First-principles data

When an H atom (of a hydroxyl; nearest O at 1.012 and 1.61 Å; its O has In at 2.19 Å (which has 6 O), In at 2.22 Å (6 O), In at 2.25 Å (6 O)) at interstitial H (charge +1; as a hydroxyl; nearest metals In at 2.6 Å, In at 2.7 Å, In at 2.8 Å, In at 2.9 Å and In at 3.0 Å) in amorphous InZnO_x (In/Zn = 2/1) is calculated with LAK on r²SCAN geometries (remark: such values missed their lab check, which had only other elements; a learned potential made the glass), the ²H quadrupole coupling constant C_Q is 0.162 MHz and the quadrupole asymmetry parameter η is 0.06.
We ran r2SCAN on SiC (polytype 3C, space group F-43m, dopant V, Si-site dopant occupancy 6.25%, concentration 3.0×10²¹ cm⁻³) (periodic impurity array (q = 0), undoped r2SCAN latt. params., site sym. -42m, w/o SOC) (remark: not checked against measurements; another form is close in energy, and other methods may prefer it) and found that its calculated average position of the spin-majority impurity-derived gap band with respect to the valence band top is 1.39 eV, its calculated E_bottom(in-gap impurity band, majority spin) − EV is 1.29 eV, its calculated in-gap IB maximum, E_max − Ev (majority spin) is 1.49 eV, its electron occupancy of the in-gap impurity band in the majority-spin channel is 100 %, its percentage vanadium character of the dopant-induced in-gap band in the majority spin channel is 82 % and its weight of the majority-spin in-gap impurity band on the neighbors of V is 4 %.
When the reaction Cu(P(CH3)3)Cp(g) + 1/2 CH3CH2OH(g) → Cu(s) + CpH(g) + P(CH3)3(g) + 1/2 CH3CHO(g) is calculated with CCSD(T) with measured sublimation enthalpies, the 298 K reaction enthalpy is 0.63 eV.
When Nb_Ge-doped rutile-type GeO₂ (P42/mnm) at 6.25% Ge-site occupancy (2.2×10^21 cm^-3) (neutral dopants in a periodic supercell, undoped r2SCAN lattice parameters, without SOC) is calculated with LAK on r²SCAN geometries (remark: not checked against measurements), the calculated average position of the spin-majority impurity-derived gap band with respect to the valence band top is 2.43 eV, the calculated E_bottom(in-gap impurity band, majority spin) − EV is 2.32 eV, the calculated in-gap IB maximum, E_max − Ev (majority spin) is 2.50 eV, the electron occupancy of the in-gap impurity band in the majority-spin channel is 100 %, the percentage niobium character of the dopant-induced in-gap band in the majority spin channel is 80 % and the weight of the majority-spin in-gap impurity band on the neighbors of Nb is 5 %.
We ran ωB97M-V//ωB97X-D3(BJ) on the gas-phase abstraction Ir(EtCp)(CO)2 + OH → Ir(cyclo[C(CHCH3)CHCHCHCH])(CO)2 + H2O (remark: this method missed its lab check on activation energies) and found that its ΔH‡ (298 K, doublet path, vs. separated reactants) is -15.1 kJ/mol.
When a Si atom (bonded to N and 3 C) of intact adsorbed SiMe3(NMe2) on amorphous Ta₂O₅ with a surface OH density of 4.7 nm⁻² (adsorption density 0.79 nm⁻²) is calculated with PBEsol ΔSCF on r²SCAN+rVV10 geometries (remark: not checked against measurements; one small patch, and a learned potential made the glass; the surface is metastable, as it has a lower form; at best metastable, as a reacted form is lower), the binding-energy shift ΔEB of the Si 2p3/2 level from that of Si bound to N and 3 C in gaseous (CH3)3SiN(CH3)2 is -0.67 eV.
When an N atom (bonded to 4 Ga at 1.92 to 2.00 Å; 2.0 Å from the defect's centre; 1.5 Å into the GaN from the interface at the Ga face (0001) of GaN) at a Ga dangling bond (backed by three N) (charge 0; spin moment 1 μB; 0.8 Å into the GaN from the interface at the Ga face (0001) of GaN) in a stack of Al₂SiO₅ on (0001) GaN is calculated with PBEsol ΔSCF on HSE06 geometries (remark: atoms' shifts narrowly missed their lab check; one small model of the interface; the mean of any spin-split line), the ΔBE (N 1s, same atom, with defect minus without) is 0.02 eV.
When the TS geometry for migration of atomic hydrogen into Rh(100) (10.4 H/nm² (6/cell), weakest-bound adatom, surface ↔ subsurface (≤ 2.15 Å deep), most stable site of each, rest on the surface) is calculated with rev-vdW-DF2 (remark: the saddle leads to a state with another adatom moved), the lower transverse-mode frequency of hydrogen in the rigid-lattice approximation is 1216 cm^-1 and the H vibrational frequency (higher of two transverse modes, frozen lattice) is 1578 cm^-1.
When the Cu adatom on pseudomorphic 2 ML Ni/Ru(0001) is calculated with transition-state theory on PBEsol (remark: not checked against measurements; the search for paths was incomplete; the adatom is metastable, as it's lower once it enters or rearranges the surface; a saddle lies slightly off the traced path; it's partly embedded in the top layer; the added element's arrangement is assumed; the prefactor is assumed, and may be tenfold off), the rate per path of the adatom exchange mechanism with a surface-layer atom at 25 °C is 9.3e+09 s⁻¹, the rate per path of the adatom exchange mechanism with a surface-layer atom at 100 °C is 3.2e+10 s⁻¹ and the rate per path of the adatom exchange mechanism with a surface-layer atom at 250 °C is 1.4e+11 s⁻¹.
We ran PBEsol ΔSCF on r²SCAN+rVV10 geometries on a surface O atom (bonded to 2 Zr, and to Al of the adsorbate; 0.1 Å below the adsorbate-free surface's top heavy atom) beside the adsorbed product of the step O-H* + AlEt3 → O-AlEt2* + C2H6 on hydroxylated (001) surface of monoclinic ZrO₂ with 7.5 bridging OH groups per nm² (adsorption density 0.93 nm⁻²) (remark: its lab check passed, but had no case like this; the product may have lower forms) and found that its O 1s binding energy (referenced to the vacuum level of the adsorbate-free surface, calibrated to one measured line) is 534.85 eV and its O 1s chemical shift referenced to the substrate's own O 1s line is -0.28 eV.
We ran DD-RSH-CAM on Pb replacing Al in ordered Ga₀.₈₇₅Al₀.₁₂₅As (F4̄3m, no. 216) (ordered alloy) (remark: this method missed its lab check on levels) and found that its zero-phonon energy for hole capture at a centre of charge 0 is 1.50 eV, its relaxation energy E_rel (hole capture, initial charge 0) is 0.15 eV, its average vibrational quantum for hole capture by a center of charge 0 is 26 meV, its Huang–Rhys factor (lower bound) for hole capture in the 0 charge state is 5.9, its classical hole capture barrier from the configuration coordinate diagram (initial charge 0) is 2.97 eV and its emission maximum assuming radiative hole capture by a center of charge 0 is 1.34 eV.
We ran r²SCAN+rVV10 on acetic acid adsorbed on fluorinated wurtzite ZnO(0001), with 5.6 bridging F per nm² (coverage 0.92 per nm², intact) (remark: not checked against measurements; the slab has an unscreened polarization field; at best metastable, as a reacted form is lower in r2SCAN+rVV10) and found that its electronic adsorption energy ΔE_ads, exothermic negative is -1.60 eV.
When an O atom (bonded to 3 Ga at 1.81 to 1.93 Å) in amorphous InGaO_x (In/Ga = 1/5) (undefected host, quenched structure no. 5) is calculated with LAK on r²SCAN geometries (remark: such values missed their lab check; a learned potential made the glass), the ¹⁷O quadrupolar coupling constant C_Q is 3.62 MHz.
When the band of the symmetric Ir-N stretch of NH2 bonded to two Ir (2 modes per cell) at the reacting site after the step N2H4 → NH2* + NH2* (N2H4 dissociates at its N-N bond) on bare (111)-oriented Ir (1.0 nm² surface cell) is calculated with rev-vdW-DF2 (remark: the product may have lower forms), the average interatomic distance in the bonds that stretch is 2.086 Å.
When the vapor-phase exchange reaction [Ta(N(CH₃)₂)5] + SiH₂Cl₂ → [TaH(N(CH₃)₂)4] + SiHCl₂N(CH₃)₂ is calculated with transition-state theory with Eckart tunneling on PW6B95-D3(BJ)//ωB97X-D3(BJ) (remark: not checked against measurements; overstated, as the saddle lies below the reactants), the log10 k_HPL at 100 °C (k in cm³/molecule/s) is -17.8, the log10 k_HPL at 200 °C (k in cm³/molecule/s) is -17.8, the log10 k_HPL at 300 °C (k in cm³/molecule/s) is -17.7 and the log10 k_HPL at 400 °C (k in cm³/molecule/s) is -17.7.
When the van der Waals bilayer of monolayer H-MoTe₂ on polar monolayer Ga₂Te₃ in the α-In₂Se₃ structure (2×2 on √3×√3 cells, rotated by 30°, the polar layer strained to fit, the polar layer's dipole away from H-MoTe2, which lies on its sixfold side) is calculated with HSE06 on r²SCAN+rVV10 geometries (remark: not checked against measurements), the valence band offset (H-MoTe2's edge minus the polar layer's) is 0.259 eV, the valence band edge of H-MoTe2 relative to the vacuum below the polar layer is -4.380 eV, the conduction band offset (H-MoTe2's edge minus the polar layer's) is 1.085 eV and the conduction band edge of H-MoTe2 relative to the vacuum below the polar layer is -2.847 eV.
We ran rev-vdW-DF2 on the reaction Ni(iPr-dad)2(g) + 2 SiH2I2(g) → NiSi2(s) + 2 iPr-dad(g) + 2 H2(g) + 2 I2(g) (iPr-dad: 1,4-diisopropyl-1,4-diazabutadiene) (remark: this method missed its lab check, putting depositions too far uphill) and found that its electronic contribution to the reaction energy is 2.10 eV, its reaction free energy at 200 °C with each gas at 1 bar is -0.04 eV, its reaction free energy at 300 °C with each gas at 1 bar is -0.45 eV and its reaction free energy at 400 °C with each gas at 1 bar is -0.86 eV.
When the band of the O-C stretch of CH3 bonded to O (the 3rd highest in wavenumber of 3 such; one mode per cell) at the reacting site before the step O-Hf(OMe)3* + H2S → O-Hf(OMe)2(SH)* + MeOH (earlier: Hf(OMe)4 monomer binds at O-H and loses OMe as MeOH) on α-cristobalite SiO2(101) with 4.9 single silanols per nm² (1.6 nm² cell) is calculated with PBEsol (remark: not checked against measurements; rough, from few k-points), the in-plane IR intensity per cell (x + y) is 230 km/mol.
When Cd on Si's site in HfSiO4 (I41/amd) is calculated with r2SCAN (remark: this charge state isn't settled), the cadmium Bader net charge at a total defect charge of +3 is 1.28 e.
When an O atom (bonded to 2 In, 1 Ga and 1 Zn; 2.73 Å from the defect) at interstitial H (charge +1; as a hydroxyl; nearest metals Zn at 2.3 Å, Ga at 2.5 Å, In at 2.6 Å, In at 3.4 Å and In at 3.4 Å) in amorphous In-Ga-Zn-O (In:Ga:Zn = 4:1:1) is calculated with r2SCAN (remark: such values missed their lab check; a learned potential made the glass; includes a lasting rearrangement of the glass), the ¹⁷O quadrupolar coupling constant C_Q is -1.08 MHz and the quadrupole asymmetry parameter η is 0.63.
We ran B3LYP-D4/C-PCM on the first intermediate in the aqueous cleavage of the Si-N bond of SiCl(OH)2-NHSiH3 (a cluster model of nitride with leftover Cl) by OH⁻ with N(CH3)4⁺ (3 further explicit waters, etchant at 1 mol/L, its parts already together, associative path; at this point: adduct) and found that its internuclear distance of the scissile Si–N bond to the leaving group is 1.721 Å.
We ran r²SCAN+rVV10 on a bilayer of GaSe-type GaInS2 (S-In-Ga-S from the bottom) on SnS2 in AbC BccB stacking (sites lettered from the bottom, anions in capitals, strained to a common lattice) (remark: not checked against measurements) and found that its VB maximum position w.r.t. the vacuum above the slab (at 0.28 of the Γ→K segment) is -6.329 eV, its layer 1 contribution to the VBM (layers counted from the bottom) is 14 %, its layer 2 contribution to the VBM (layers counted from the bottom) is 86 %, its CBM energy at the M point referenced to the top-surface vacuum level is -4.800 eV, its CBM weight on layer 1 from the bottom is 98 % and its CBM weight on layer 2 from the bottom is 2 %.
When BN (P63/mmc) (layered hexagonal structure, in shear on (0001) along [1-100], other stresses relaxed) is calculated with optB88-vdW (remark: the same calculation in r2SCAN+rVV10 missed its lab check), the ideal shear strength (first maximum of the true stress) is 0.32 GPa.
When an O atom (bonded to 1 Si at 1.60 Å and 1 Ga at 1.81 Å with an angle of 120°; 3.1 Å from the defect's centre; 1.0 Å into the amorphous SiO2 from the interface at the metal face (0001) of Al0.25Ga0.75N) at a Ga dangling bond (backed by three N) (charge -1; 0.2 Å into the Al0.25Ga0.75N from the interface at the metal face (0001) of Al0.25Ga0.75N) in a stack of SiO₂ on the polar planes of Al₀.₂₅Ga₀.₇₅N is calculated with PBEsol ΔSCF on HSE06 geometries (remark: atoms' shifts narrowly missed their lab check; one small model of the interface), the O 1s BE shift (reference: mean peak position inside the amorphous SiO₂, defect absent) is -2.11 eV, the O 1s initial-state shift with respect to the average binding energy in the interior of the amorphous SiO₂ without the defect is -1.14 eV and the final-state relaxation component of the oxygen 1s photoemission shift from the average line inside the amorphous SiO₂ before the defect is introduced is -0.97 eV.
We ran r2SCAN on aluminum- and scandium-doped Pca2_1 Hf₀.₅Zr₀.₅O₂ with the two dopants on 3.12% and 3.12% of the cation sites respectively and 1.56% of the O sites vacant for charge compensation (zero external stress, one special quasi-random Hf₁₅Zr₁₅AlScO₆₃ cell, domain-wall-free switching with interchange of the spacer and polar layers) (remark: the same calculation in r2SCAN+rVV10 missed its lab check; another path to the same state is lower; real films switch at far lower fields) and found that its intrinsic coercive field from the maximum slope of the switching path, forward is 12.6 MV/cm and its intrinsic switching field from the maximum slope of the energy path, backward is 9.1 MV/cm.
When one impact of a neutral 25 eV Ar atom on hydroxylated (1̄11) surface of monoclinic HfO₂, with 2.3 terminal and 2.3 bridging OH per nm², after 4.6 OH per nm² have been exchanged for F (impinging normally, impact parameters 1.81 Å (O, 0.2 Å below the top) and 0.91 Å (O, 1.0 Å below the top), slab 0 K) is calculated with r²SCAN molecular dynamics (remark: not checked against measurements; one trajectory, not a mean), the kinetic energy of the reflected argon atom is 3.59 eV, the final-to-initial energy ratio of scattered Ar is 14.4 %, the polar emission angle of reflected argon, measured from the target normal is 9 ° and the θ_scat of reflected Ar (measured from the incident direction) is 171 °.
We ran DD-r²SCAN on C on O's site next to interstitial H in beta-Ga2O3 (C2/m) (on the O site with 3 Ga neighbours at a mean 1.91 Å, net spin 0 μB at charge +1 and 1 μB at charge 0, in a metastable form at charge +1) (remark: a lower electronic state was found; one charge is never the lowest (negative U); the host also self-traps holes; such values missed their lab check) and found that its vertical emission energy for radiative hole capture at charge state 0 is 0.63 eV.
We ran r²SCAN+rVV10 on the band of the bend of CH bonded to two C (mixed with the skeletal bend at C bonded to two C and Si; the 8th highest in wavenumber of 9 such; one mode per cell) at the reacting site after the step Si-H* + SiPh(OMe)3 → Si-SiPh(OMe)2* + MeOH on H–Si(100)(2×1) with one Si–H bond per dimer atom (1.2 nm² surface cell) (remark: the product may have lower forms) and found that its share of the assigned vibration in the band is 38 %.
When Si-doped polar orthorhombic Hf₀.₇₅Zr₀.₂₅O₂ (Pca2₁) with Si on 6.25% of cation sites (fully relaxed, single Hf₂₃Zr₇Si₂O₆₄ SQS) is calculated with PBEsol, the mean static dielectric constant at fixed strain is 25.9, the long-axis (a) static dielectric constant, strain-clamped is 20.1, the static relative permittivity εr along the b axis at constant strain is 29.0 and the εcc(0) at fixed strain, c being the polar axis is 28.7.
We ran DD-r²SCAN on an O vacancy defect next to Si replacing Hf in ordered Hf₀.₅Zr₀.₅O₂ (Pc, no. 7) (O position, neighbour shell 2 Hf + 1 Zr averaging 2.11 Å, spin moment 1 μB at q = +1, 0 μB at q = 0, metastable at q = +1) (remark: it has rearranged away from the named sites; one charge is never the lowest (negative U); such values missed their lab check) and found that its Franck–Condon shift dFC in charge state +1, from the geometry of charge state 0 is 1.45 eV, its SHR in charge state +1, from the geometry of charge state 0 is 44, its effective phonon energy ħΩ in charge state +1, along the +1/0 configuration coordinate is 29 meV, its Franck–Condon shift dFC in charge state 0, from the geometry of charge state +1 is 1.53 eV, its SHR in charge state 0, from the geometry of charge state +1 is 41 and its effective phonon energy ħΩ in charge state 0, along the +1/0 configuration coordinate is 33 meV.
When a Ga atom (bonded to 5 O at 1.86 to 2.09 Å) in amorphous In-Ga-Zn-O (In:Ga:Zn = 1:4:1) (undefected host, quenched structure no. 8) is calculated with LAK on r²SCAN geometries (remark: such values missed their lab check; a learned potential made the glass), the quadrupole interaction constant C_Q of the ⁷¹Ga nucleus is 14.6 MHz.
When N replacing O in rutile tin(IV) oxide (charge -1, C2v symmetry, local vibrational mode: the only one, mainly a stretch of Sn-N) is calculated with r2SCAN, the proportion of the vibrational mode's kinetic energy localised on the nitrogen of the defect is 0.85, the kinetic energy fraction of the mode localized on an O atom near the defect is 0.07 and the vibration angle of the defect's N atom with respect to the c-axis is 90 °.